Calculated properties

At the ωB97M-V//ωB97X-D3(BJ) level, gaseous TiI2⁻ (anion of: titanium diiodide) (remark: a ground state's spin is unsure) shows a ground state multiplicity M of 4.

According to ωB97M-V//ωB97X-D3(BJ), the gas-phase dissociation Mg(NMe2)⁺ → Mg⁺ + NMe2 (remark: not checked against measurements; a ground state's spin is unsure) has a D(0 K) of 1.88 eV.

According to ωB97X-D3(BJ), gaseous IrCp(PH3)⁺ (doublet, cation of: (cyclopentadienyl)(phosphine)iridium) has a Hirshfeld charge of the iridium atom of 0.24 e, a cyclopentadienyl Hirshfeld charge q(Cp) of 0.40 e, a Hirshfeld charge on PH3 of 0.36 e, an Ir Hirshfeld spin population of 0.67, a Cp spin population (Hirshfeld) of 0.26 and a Hirshfeld fragment spin of the phosphane ligand of 0.08.

According to r²SCAN+rVV10//rev-vdW-DF2, SiI2CH3 adsorbed on Si-terminated ZrSi2(021) (axes c < a < b) (remark: the same calculation in rev-vdW-DF2 missed its lab check) has a ΔE$_{form}$ (ref. CH$_{4}$(g), SiH$_{4}$(g), HI(g), H$_{2}$(g)) of -2.74 eV.

According to LAK on r²SCAN geometries, a Ga atom (neighbours O at 1.85, 1.85, 1.86 and 1.92 Å; nearest metal Zn at 3.03 Å; 2.94 Å from the defect) at interstitial H (charge 0; as H on metal; nearest metals Zn at 1.7 Å, Zn at 2.8 Å, Ga at 2.9 Å, In at 3.2 Å and In at 3.3 Å) in amorphous In-Ga-Zn oxide (In:Ga:Zn = 2:1:2) (remark: a learned potential made the glass; the structure isn't a minimum in HSE06; this form is never the stable one in HSE06) has a s-projected atomic spin population (PAW sphere) of -0.001 electrons, an on-site p spin magnetisation within the PAW radius of -0.002 electrons and an on-site d spin population (PAW sphere) of 0.000 electrons.

At the r2SCAN level, aluminum solute at the Σ11[1$\bar{1}$0](332) symmetrical tilt grain boundary in face-centered cubic copper (solute on the Cu site 3.3 Å away from the interface plane, boundary area of 1.20 nm² per solute atom) (remark: this method missed its lab check) shows a segregation energy relative to a substitutional site in bulk Cu (negative = favorable segregation) of 0.00 eV.

At the r2SCAN level, wurtzite AlN with Zn on 12.5% of the cation sites and compensating vacancies on 4.17% of the N sites (stress-free, one quasi-random Al42Zn6N46 cell, single domain) (remark: not checked against measurements) shows a C11 of 345 GPa, a C12 of 125 GPa, a C13 of 99 GPa, a C33 of 333 GPa and a C44 of 102 GPa.

At the RPBE//rev-vdW-DF2 level, the CHC(CF$_{3}$)O adsorbate on Ir(211) (remark: the same calculation in rev-vdW-DF2 missed its lab check) shows a ΔE$_{form}$ (ref. CH$_{4}$(g), H$_{2}$O(g), HF(g), H$_{2}$(g)) of 5.62 eV.